First-principles data

HfO₂:La,Sc (P21/c monoclinic), La on 3.12% and Sc on 3.12% of cation sites, compensating vacancies on 1.56% of O sites, fully relaxed, single Hf₃₀LaScO₆₃ SQS by DFT (LDA) (remark: not checked against measurements) → tr(ε_∞)/3 4.97
amorphous oxide of In and Ga in the atomic ratio 1:5, O atom (bonded to 1 In and 2 Ga; 2.48 Å from the defect) at an O vacancy holding two H (charge 0; as two H on metals; the missing O was bonded to 3 Ga; nearest metals Ga at 2.0 Å, Ga at 2.0 Å, Ga at 2.5 Å, Ga at 3.2 Å and Ga at 3.6 Å) by DFT-r2SCAN (remark: not checked against measurements; a learned potential made the glass; with the core hole its sign may differ) → ΔE_B(O 1s, initial state) with respect to the pristine-film O average 0.24 eV, initial-state contribution to the O 1s binding energy shift, referenced to the same atom with no defect present -0.11 eV
wurtzite ZnO (P63mc), Nb on Zn's site by r2SCAN with HSE06 band edges (remark: a further charge may be stable) → maximum stable charge state, q_max 3 e, lowest stable net charge 1 e
monoanion [Ga(HP₂O₇)(OH)(H₂O)₃]⁻ in water solution, octahedral, singlet, ligand bound by 2 phosphoryl O, protonated at phosphoryl O; ligand, in any protonation state: pyrophosphate by B3LYP-D4/C-PCM with no outer waters → highest normal-mode frequency (harmonic) 3810 cm^-1
gaseous GaMe(NMe2)2, name: bis(dimethylamido)(methyl)gallium by ωB97X-D3(BJ) → distance between the central Ga atom and a coordinating C atom 1.960 angstrom, distance between the central Ga atom and a coordinating N atom 1.830 angstrom, θ_min(C–Ga–N) 119 °, maximum C-Ga-N angle 122 °, angle N-Ga-N 119 °
bare Ru(0001) slab, (cyclopentadienyl)tris(dimethylamido)hafnium adsorbed on a full inhibitor layer of isopropanol (bound by iPrOH → C3H7O* + ½ H2; 3.8 per nm²), less one molecule per cell,, 1.57 nm² periodic slab model by transition-state theory on optB88-vdW//r2SCAN+rVV10 (remark: not checked against measurements; with estimated vibrations) → activation energy for molecular desorption from the Arrhenius equation at 250 °C 1.30 eV, log10 k_des (k_des in s⁻¹) for desorption of the intact molecule at 150 °C 8.3, log10 k_des (k_des in s⁻¹) for desorption of the intact molecule at 250 °C 11.3
reaction CO* → C* + O* on Al-terminated θ-CuAl2(001) precovered with 10.9 O per nm², periodic surface cell of 1.46 square nanometres by RPBE//rev-vdW-DF2 (remark: not checked against measurements; the surface itself rearranges; the layer rearranges into a higher form than its reference, and a lower one may exist; an adsorbed state may be short-lived; the layer has a lower arrangement that the search missed; may include a further rebuilding of the surface) → ΔE of reaction with adsorbates at infinite separation -2.49 eV
pristine (1̄11) facet of monoclinic-phase ZrO₂, ordered monolayer of the thiol C18H38S (R-SH → RS* + H*, R = octadecyl, H* on a surface anion), coverage 4.51 molecules nm⁻², 2 per surface cell by r2SCAN+rVV10 on rev-vdW-DF2 geometries (remark: this kind of calculation missed its lab check; such changes were mostly too negative; protons moved, so the layer isn't quite the equation's product) → work function shift ΔΦ on coating (vacuum-level step, excluding band bending) -0.49 eV